First-principles data

Within PBE, rocksalt magnesium oxide (+2.4% biaxial strain in the (001) plane) is found to have a hole mass (harmonic mean over directions) of 0.833 m_e.
ordered AlP0.5As0.5 (space group R3m) was studied in PBE, where its hole mass (harmonic mean over directions) equals 0.277 m_e, its shear modulus (Hill average) equals 43.33 GPa, its Young's modulus (Hill average) equals 108.9 GPa, its elastic constant C11 equals 140.4 GPa and its elastic constant C12 equals 46.08 GPa.